First-principles data

orthorhombic NaVTe3 (sodium vanadium telluride) [C2221, No. 20] by PBEsol+DMFT → calculated E_g 0.00 eV
tetragonal MgY2InO (magnesium yttrium indium oxide) [P4/mmm, No. 123] by HSE06 → calculated E_g 0.00 eV